Calculated properties

Q: What does DFT (HSE06) give for O7 P2 V1 (P2₁, monoclinic)?
A: The band gap of the HSE06 run from which G0W0 starts is 2.80 eV.

Q: What does DFT (HSE06) give for Li2Mn3F8 (P-1)?
A: The band gap of the HSE06 run from which G0W0 starts is 4.97 eV.

Q: What does DFT (HSE06) give for the zinc manganese titanium oxide ZnMnTi₂O₆ (R3, rhombohedral)?
A: The band gap of the HSE06 run from which G0W0 starts is 3.46 eV.

Task: estimate the DFT (HSE06) result for CuSiO₃ (copper(II) metasilicate) (Pmma, orthorhombic).
Answer: band gap of the HSE06 run from which G0W0 starts 4.15 eV